Dy2 O7 V2 (Fd-3m, cubic) | r2SCAN, for the best-conducting or the mean polarisation | photon energy at which the imaginary part of the interband dielectric function reaches 1 (highest-conductivity polarization or polarization average): 0.46 eV
Bi4 Ga1 Te7 (P-3m1, trigonal) | r2SCAN+rVV10, for the best-conducting or the mean polarisation | photon energy at which the imaginary part of the interband dielectric function reaches 1 (highest-conductivity polarization or polarization average): 0.37 eV
Nb4 O9 Sr2 Ta1 (P4/mmm, tetragonal) | r2SCAN+rVV10, for the best-conducting or the mean polarisation | photon energy at which the imaginary part of the interband dielectric function reaches 1 (highest-conductivity polarization or polarization average): 0.63 eV
O2 Pb1 (Pnma, orthorhombic) | r2SCAN+rVV10, for the best-conducting or the mean polarisation | photon energy at which the imaginary part of the interband dielectric function reaches 1 (highest-conductivity polarization or polarization average): 0.46 eV
In11 S16 (P-4m2, tetragonal) | r2SCAN, for the best-conducting or the mean polarisation | photon energy at which the imaginary part of the interband dielectric function reaches 1 (highest-conductivity polarization or polarization average): 0.34 eV | lowest plasmon energy ħω_p (highest-conductivity or averaged polarization): 0.90 eV
La5 Te7 (C2/m, monoclinic) | r2SCAN, for the best-conducting or the mean polarisation | photon energy at which the imaginary part of the interband dielectric function reaches 1 (highest-conductivity polarization or polarization average): 1.23 eV | lowest plasmon energy ħω_p (highest-conductivity or averaged polarization): 0.77 eV
Hf1 S1 Te1 (P3m1, trigonal) | r2SCAN+rVV10, for the best-conducting or the mean polarisation | photon energy at which the imaginary part of the interband dielectric function reaches 1 (highest-conductivity polarization or polarization average): 0.78 eV
In1 Sb2 Te4 (R-3m, rhombohedral), wavelength: 633, thickness: 10 | r2SCAN+rVV10, for the best-conducting or the mean polarisation | photon energy at which the imaginary part of the interband dielectric function reaches 1 (highest-conductivity polarization or polarization average): 0.33 eV